Calculated properties

According to r²SCAN, ordered Cd0.5Zn0.5Te in I-42d has a magnetization M of 0.00 μ_B/atom.
According to r²SCAN, SrGaO in P4/nmm has a ρ_calc of 5.27 g/cm3, a cohesive energy Ec of 4.32 eV atom⁻¹ and a total DOS at the Fermi energy of 0.162 per eV per atom.